(110)-oriented monoclinic RbVCl$_6$ surface (C2/c)
functional: r²SCAN+rVV10
remark: may be polar
surface formation energy: 0.22 J m⁻²

(132)-oriented orthorhombic CaSc$_3$O$_5$ surface (Cmcm)
functional: DFT-r2SCAN
surface formation energy: 1.23 J m⁻²

(111)-oriented tetragonal Si$_2$BP surface (I$\bar{4}$2d)
functional: DFT-r2SCAN
remark: may be polar
surface formation energy: 1.86 J m⁻²

(10$\bar{1}$1)-oriented hexagonal LaS surface (P6$_3$/mmc)
functional: DFT-r2SCAN
surface formation energy: 0.85 J m⁻²

(101)-oriented tetragonal Ag$_2$InGaTe$_4$ surface (I$\bar{4}$)
functional: r²SCAN+rVV10
surface formation energy: 0.42 J m⁻²

(10$\bar{1}$1)-oriented hexagonal Ta$_2$MoC$_3$ surface (P6$_3$/mmc)
functional: DFT-r2SCAN
surface formation energy: 2.60 J m⁻²

(331)-oriented cubic Cs$_2$MoSiN$_4$ surface (F$\bar{4}$3m)
functional: DFT-r2SCAN
surface formation energy: 0.90 J m⁻²

(10$\bar{1}$2)-oriented trigonal ScTi$_2$Ru$_3$ surface (P$\bar{3}$m1)
functional: DFT-r2SCAN
surface formation energy: 2.70 J m⁻²

(0001)-oriented hexagonal MoRe$_2$N surface (P$\bar{6}$m2)
functional: DFT-r2SCAN
surface formation energy: 1.64 J m⁻²

(111)-oriented orthorhombic NdWN$_3$ surface (Pna2$_1$)
functional: DFT-r2SCAN
remark: may be polar
surface formation energy: 1.66 J m⁻²

(01$\bar{1}$3)-oriented trigonal Cu$_3$GaAl$_2$O$_6$ surface (P$\bar{3}$m1)
functional: DFT-r2SCAN
surface formation energy: 1.18 J m⁻²

AgBi5Te2 (R3m), (0001) surface
functional: r²SCAN+rVV10
surface formation energy: 0.24 J m⁻²

Ag₂HgSnTe₄ (001) (#82)
functional: r²SCAN+rVV10
surface formation energy: 0.35 J m⁻²

CaMnO3 (Pnma), (120) surface
functional: r²SCAN+U
surface formation energy: 1.54 J m⁻²

LiPd2Sn (Fm-3m), (110) surface
functional: DFT-r2SCAN
surface formation energy: 0.97 J m⁻²

Y2Pd2O7 (Fd-3m), (331) surface
functional: DFT-r2SCAN
remark: may be polar
surface formation energy: 1.78 J m⁻²